Computed values

Within RPBE//rev-vdW-DF2, Ni(CO) adsorbed on Si-terminated NiSi2(111) precovered with 15.6 Ni per nm² (1.15 nm² cell) (remark: the same calculation in rev-vdW-DF2 missed its lab check on clean surfaces) is found to have a formation energy referenced to solid Ni and gas-phase CH$_4$, H$_2$O and H$_2$ of 1.62 eV and a ΔΔE_ads vs. clean surface (positive = weaker binding) of 0.56 eV.

V_Si near the interface of SiO$_2$ on the polar faces of 4H-SiC, model 3 (0.6 Å into the 4H-SiC from interface 1, the Si face, (0001), of 4H-SiC against SiO2, at a site bonded to 3 C + 1 O, Fermi level at the VBM of 4H-SiC, against Si) was studied in r2SCAN (remark: one site in one model; includes a wider rearrangement of the stack; not checked against measurements), where its defect formation energy in charge state -2 equals 10.49 eV, its defect formation energy in charge state -3 equals 13.08 eV and its defect formation energy in charge state -4 equals 16.20 eV.

Within rev-vdW-DF2, SiH3SiHSiH3 adsorbed on Si-terminated CoSi2(111) precovered with 2.7 Me-amd per nm² (1.49 nm² cell, Me-amd: N,N'-dimethylacetamidinate) (remark: this method missed its lab check on clean surfaces; the layer has a lower arrangement that the search missed) is found to have a formation energy w.r.t. SiH$_4$(g) + H$_2$(g) of -0.43 eV.

HCOO adsorbed on Ru(0001) precovered with 5.9 CH3 per nm² (1.02 nm² cell) was studied in RPBE//rev-vdW-DF2 (remark: the same calculation in rev-vdW-DF2 missed its lab check on clean surfaces), where its formation energy E$_f$ with respect to gaseous H$_2$O, CH$_4$ and H$_2$ equals 1.50 eV and its ΔΔE_ads vs. clean surface (positive = weaker binding) equals -0.07 eV.

Within rev-vdW-DF2, CCHCHCHCHC on Ir(111) with 3.9 preadsorbed N atoms per nm² (periodic surface cell of 1.03 square nanometres) (remark: this method missed its lab check on clean surfaces; the layer rearranges into a higher form than its reference, and a lower one may exist) is found to have a formation energy w.r.t. CH$_4$(g) + H$_2$(g) of 6.28 eV and a ΔΔE_ads vs. clean surface (positive = weaker binding) of 0.98 eV.

SiHI$_2$ on Si-terminated C54 TiSi$_2$(111) with 8.8 preadsorbed Br atoms per nm² (periodic surface cell of 1.36 square nanometres) was studied in optB88-vdW//rev-vdW-DF2 (remark: the same calculation in rev-vdW-DF2 missed its lab check on clean surfaces; the surface itself rearranges; the layer rearranges into a lower form than its reference; an adsorbed state may be short-lived; the layer has a lower arrangement that the search missed; the search may have missed a lower arrangement of the layer; may include a further rebuilding of the surface; the layer is metastable), where its formation energy E$_f$ with respect to gaseous HI, SiH$_4$ and H$_2$ equals -0.69 eV and its ΔΔE_ads vs. clean surface (positive = weaker binding) equals 1.80 eV.

Within r2SCAN, a silicon vacancy close to the Si(001)/Si$_2$N$_2$O interface (3.5 Å past interface 2 into silicon, position bonded to 4 Si, electron chemical potential at the Si VBM, atomic chemical potential from Si) (remark: one site in one model; a nearby site is lower; a lower state of another sort isn't counted; includes a wider rearrangement of the stack; not converged with the cell's size; not checked against measurements) is found to have a defect formation energy in charge state 0 of 2.57 eV.

Within r2SCAN+rVV10//rev-vdW-DF2, COOH on Mo(321) with 6.3 preadsorbed Br atoms per nm² (periodic surface cell of 1.11 square nanometres) (remark: the same calculation in rev-vdW-DF2 missed its lab check on clean surfaces) is found to have a formation energy E$_f$ with respect to gaseous H$_2$O, CH$_4$ and H$_2$ of 1.19 eV and a ΔΔE_ads vs. clean surface (positive = weaker binding) of 0.77 eV.

F on O's site in amorphous Ga-Zn oxide (Ga:Zn = 1:2) (at an O site originally bonded to Zn at 1.95 Å, Zn at 1.97 Å, Zn at 2.00 Å, Zn at 2.02 Å, Fermi level at the conduction band minimum, against ½F2 and ½O2) was studied in HSE06 (relaxed in HSE06) (remark: a learned potential made the glass; not checked against measurements; one site in one model; includes a lasting rearrangement of the glass), where its formation energy in charge state +1 equals -1.21 eV.

Within r2SCAN+rVV10//rev-vdW-DF2, CCHCHCHCC adsorbed on Rh(100) (remark: the same calculation in rev-vdW-DF2 missed its lab check) is found to have a formation energy w.r.t. CH$_4$(g) + H$_2$(g) of 6.19 eV.

Zr(C$_2$H$_4$)Br$_3$ adsorbed on the ZrAl$_3$(110) surface, D0₂₃ structure, Al-terminated was studied in r2SCAN+rVV10//rev-vdW-DF2 (remark: the same calculation in rev-vdW-DF2 missed its lab check), where its formation energy referenced to solid Zr and gas-phase HBr, CH$_4$ and H$_2$ equals -5.29 eV.

Within HISS, V_N near the interfaces of Si$_3$N$_4$ on polar-terminated Al$_{0.25}$Ga$_{0.75}$N (5.0 Å into the amorphous Si3N4 from interface 1, the metal face, (0001), of Al0.25Ga0.75N against Si3N4, at a site bonded to 3 Si, Fermi level at the VBM of Al0.25Ga0.75N, against N2 molecules) (remark: one site in one model; includes a wider rearrangement of the stack; not checked against measurements) is found to have a defect formation energy in charge state +1 of -3.66 eV, a defect formation energy in charge state 0 of -0.63 eV and a defect formation energy in charge state -1 of 3.09 eV.

Within HSE06, an O vacancy near the amorphous SiO$_2$/β-Ga$_2$O$_3$(-201) interface (3.1 Å into the amorphous SiO2 from interface 2, at a site bonded to 2 Si, Fermi level at the VBM of β-Ga2O3, against O2 molecules) (remark: one site in one model; includes a wider rearrangement of the stack; its rebonding leaves an atom further out short of a bond; not converged with the cell's size; not checked against measurements) is found to have a defect formation energy in charge state +2 of -0.91 eV.

F_O in amorphous In-Zn oxide (In:Zn = 5:1) (O site, pre-defect bonds to In of 2.04/2.06/2.08 Å, E$_F$ = E$_C$, vs. ½F$_2$ and ½O$_2$) was studied in HISS (remark: a learned potential made the glass; not checked against measurements; one site in one model; it settled at another place or with other bonds), where its formation energy in charge state +1 equals -1.51 eV.

SiHI$_2$* on Co/Si-terminated CoSi(100) bearing 3.2 pre-adsorbed N,N′-dimethylacetamidinate (Me-amd) ligands per nm² (1.56 nm² cell, Me-amd: N,N'-dimethylacetamidinate) was studied in rev-vdW-DF2 (remark: this method missed its lab check on clean surfaces; the layer has a lower arrangement that the search missed), where its formation energy E$_f$ with respect to gaseous HI, SiH$_4$ and H$_2$ equals -2.47 eV.

C_i near the a-Al$_2$O$_3$/a-InGa$_3$Zn$_2$O$_8$ interface (0.8 Å into the amorphous InGa3Zn2O8 from interface 2, bonded to 1 Ga + 2 O at charge +2, bonded to 1 Ga + 1 In + 1 O at charge 0, Fermi level at the VBM of amorphous InGa3Zn2O8, against graphite) was studied in HISS (remark: one site in one model; includes a wider rearrangement of the stack; not checked against measurements), where its defect formation energy in charge state +2 equals -4.94 eV.